Task: estimate the r2SCAN+rVV10 result for the NiAl(110)/MoP(0001) interface.
Answer: work of separation 4.30 J/m², shortest distance across 2.44 Å and contact potential 0.625 eV

Task: estimate the r2SCAN+rVV10 result for the NiSi2(111)/Si(111) interface (remark: this method failed a lab check: work of separation).
Answer: work of separation 2.91 J/m²